Calculated properties

| Compound | Symmetry | Method | Result |
|---|---|---|---|
| Sr2Pd4P3 | I-4m2, tetragonal | DFT (r2SCAN) | colour parameter L* 71; CIE a* 5; b* 7; C*_ab 9 |
| Sr3Zn2O4Cl2 | I4/mmm, tetragonal | DFT (r2SCAN) | hole effective mass m_h* in the (001) plane 0.49 m0 |
| PtCu2Au | Pmmm, orthorhombic | DFT (r2SCAN) | resistivity × MFP, worst axis 11.8 ×10⁻¹⁶ Ω m² |
| SrLa2SnO6 | R3, rhombohedral | DFT (r2SCAN) | electron mass m* in the basal (ab) plane 0.66 m0; m_e*[001] 0.49 m0 |
| C14H26N4O10 | P-1 | r²SCAN+rVV10 | electron effective mass at 21° from [1−10] 26 m0; electron effective mass at 21° from [110] 47 m0 |
| double perovskite Sr2NiIrO6 | P21/c, monoclinic | hybrid DFT (HSE06) | size of the largest magnetic moment inside any nickel atomic sphere 1.72 Bohr magnetons; size of the largest magnetic moment inside any iridium atomic sphere 1.23 Bohr magnetons; size of the largest magnetic moment inside any oxygen atomic sphere 0.21 Bohr magnetons |
| CsKNi2Cl8 | R-3, rhombohedral | r²SCAN+U+rVV10 shifted to the HSE06 gap | long-wavelength refractive index 1.83; optical dielectric constant 3.33; RI at 589 nm 1.98; birefringence in the long-wavelength limit 0.010; birefringence at 589 nm 0.014; direct absorption onset at α = 1 μm⁻¹ 2.75 eV |
| MnHfTe4 | P2/m, monoclinic | r²SCAN+rVV10 | elastic stiffness C46 6.1 GPa |
| K2Na2SeS | P4mm, tetragonal | r²SCAN+rVV10 | Na–S nearest-neighbor distance 2.80 Å; Na–Se nearest-neighbor distance 2.88 Å; K–S nearest-neighbor distance 3.19 Å; K–Se nearest-neighbor distance 3.24 Å |
| LuPdGa2 | Cmcm, orthorhombic | DFT (r2SCAN) | width of the photon-energy range with hyperbolic dispersion 0.00 eV; average interband dielectric loss factor ε″ over the 800–2500 nm band 28 |
| C20H24N6NiO4 | P-1, triclinic | r²SCAN+rVV10 | elastic stiffness C24 3.2 GPa; elastic stiffness C25 -6.0 GPa; elastic stiffness C26 -2.7 GPa; elastic stiffness C34 -0.4 GPa; elastic stiffness C35 -1.3 GPa; elastic stiffness C36 -0.2 GPa |
| C14H12N2O6 | P21/c | r²SCAN+rVV10 shifted to the HSE06 gap | direct absorption onset at α = 1 μm⁻¹ 3.54 eV; calculated onset energy in excess of the band gap E_g 0.04 eV; direct absorption onset at α = 10 μm⁻¹ 3.55 eV; direct-transition absorption coefficient α(589 nm) 0.00 per μm; ideal PCE at 0.5 μm absorber thickness (direct transitions only) 1.1 % |